Calculated properties

compound & case & theory & remark & C_Q (e²qQ/h) of ¹⁷O [MHz] \\
\hline
low-density amorphous InGaZnO$_{4}$ (5.24 g/cm³) & O atom (bonded to 2 In and 2 Zn; 3.88 Å from the defect) at interstitial H (charge -1; as a hydroxyl; nearest metals Zn at 2.7 Å, In at 2.7 Å, Ga at 3.0 Å, Ga at 3.1 Å and In at 3.2 Å) & HSE06 on r2SCAN geometries & such values missed their lab check; a learned potential made the glass; metals trap two of the electrons, and in HSE06 such forms are almost never as stable as charge +1; includes a lasting rearrangement of the glass & -3.59 \\